{"formula": "La4AgAl", "sg": "P4/mmm", "case": "(110) surface, 10.9 Å film", "xc": "LDA", "electron work function [eV]": 3.34}
{"formula": "MgMn2O8", "sg": "P-3m1", "case": "sheet, 3 layers", "xc": "r2SCAN+D3(BJ)", "ionisation energy [eV]": 8.75}
{"formula": "Al2AuCa", "sg": "Cmcm, orthorhombic", "case": "Pb at the Al position, 1 of 16 replaced", "xc": "GGA-PBEsol", "electronic DOS in a window of about ±0.4 eV centered on the Fermi energy [states/eV per atom]": 0.303}
{"formula": "Nb3CaO8", "sg": "Cm, monoclinic", "case": "neutral interstitial Nb, simulation box of 36 atoms", "xc": "GGA-PBEsol", "electronic DOS in a window of about ±0.4 eV centered on the Fermi energy [states/eV per atom]": 0.382}
{"formula": "AgCu3Y4Se8", "sg": "P3m1, trigonal", "xc": "GGA-PBEsol", "effective mass of electrons [m₀]": 0.69}
{"formula": "silver antimony sulfide (AgSbS2)", "sg": "P2/c, monoclinic", "case": "(010) face, 11.4 Å thin film", "xc": "r²SCAN", "γ_surf [J/m2]": 0.20}
{"formula": "GaIn3As3Sb", "sg": "Pmm2, orthorhombic", "case": "Ge at the As position (next to 2 Ga and 2 In), 1 of 12 replaced", "xc": "PET-OMAD-S (machine-learned potential)", "ΔE_sub [eV]": 0.84}
{"formula": "BeMgSe2", "sg": "Cm, monoclinic", "xc": "LDA", "remark": "doubtful: it includes the strain energy of another functional's geometry", "ΔH_f [eV/atom]": -0.97}
{"formula": "CrAlF6", "sg": "P-31c", "case": "Hg substituting for Al, 1 in 6", "xc": "B3LYP", "theoretical maximum gap around the Fermi energy [eV]": 4.441, "theoretical E_gap (HOMO-LUMO) [eV]": 0.000, "M_tot per cell [Bohr magnetons]": 17, "largest local magnetic moment (spin contribution) [Bohr magnetons]": 2.417}
{"formula": "Ta5WMo4", "sg": "P4/mmm", "case": "(110) surface, 6.8 Å film", "xc": "HISS", "remark": "doubtful", "electronic DOS in a window of about ±0.2 eV centered on the Fermi energy [states/eV per atom]": 0.698}
{"formula": "Sn3TiS4Se4", "sg": "Pm, monoclinic", "case": "neutral S monovacancy (site 1 of 4), 24-atom supercell, referenced to the pure elements", "xc": "r2SCAN+D3(BJ)", "defect formation energy [eV]": 1.93}
{"formula": "Zr8C4N", "sg": "R-3m, rhombohedral", "xc": "HISS", "volume [Å³ per atom]": 15.6}
{"formula": "tetragonal BaTiO3", "sg": "P4mm", "case": "Zr substituting for Ti, 1 in 8", "xc": "HSE06", "theoretical maximum gap around the Fermi energy [eV]": 3.470, "theoretical E_gap (HOMO-LUMO) [eV]": 3.470, "measured": "undoped BaTiO3 (P4mm): band gap 3.1 eV (single crystal)"}
{"formula": "layered perovskite TiLaNaO4", "case": "(100) face, 9.4 Å thin film", "xc": "LDA", "ionisation energy [eV]": 5.09}
{"formula": "AlIn7P2As6", "sg": "Pmm2, orthorhombic", "case": "Sb at the P position (next to 4 In), 1 of 4 replaced", "xc": "PET-MAD-S 1.6+D3(BJ) (machine-learned potential)", "ΔE_sub [eV]": 0.64}
{"formula": "CdZnO2", "sg": "Cmmm", "case": "Sb substituting for Cd, 1 in 8", "xc": "r2SCAN+SOC", "ΔE_sub [eV]": 0.82}
{"formula": "GaIn2Te3", "sg": "I4/mmm, tetragonal", "case": "(100) face, 8.6 Å thin film", "xc": "GGA-PBEsol", "electron work function [eV]": 4.61}
{"formula": "In4Zn3AgBa2", "sg": "P-4m2, tetragonal", "case": "neutral Ba-on-In antisite defect (site 2 of 3), 30-atom supercell, referenced to the pure elements", "xc": "r2SCAN+D4", "remark": "doubtful", "defect formation energy [eV]": 1.02}
{"formula": "Al6BP7", "sg": "R3m, rhombohedral", "case": "neutral P monovacancy (site 4 of 7), simulation box of 56 atoms", "xc": "r²SCAN", "remark": "doubtful", "M_tot per cell [Bohr magnetons]": 1}
{"formula": "Sn3Ge2SiC2", "sg": "Pm, monoclinic", "xc": "vdW-DF2", "remark": "doubtful: it includes the strain energy of another functional's geometry", "enthalpy of mixing ΔH_mix from the Pm end members Ge5SiC2 and Sn5SiC2 [meV per atom]": 39.91}
{"formula": "NiTi2", "sg": "Cmcm, orthorhombic", "xc": "GGA-PBEsol", "electronic DOS in a window of about ±0.4 eV centered on the Fermi energy [states/eV per atom]": 1.078}
{"formula": "Zn3Cd3S4Se2", "sg": "P-4m2, tetragonal", "xc": "HISS", "theoretical maximum gap around the Fermi energy [eV]": 2.678, "theoretical E_gap (HOMO-LUMO) [eV]": 2.678}
{"formula": "Zn2Au2LaMg", "sg": "P-3m1, trigonal", "case": "(10-10) face, 15.5 Å thin film", "xc": "TASK", "electron work function [eV]": 3.79}
{"formula": "CaSb2F12", "sg": "P-1", "case": "sheet, 1 layer", "xc": "r2SCAN+D3(BJ)", "E_vac − E_CBM [eV]": 5.07}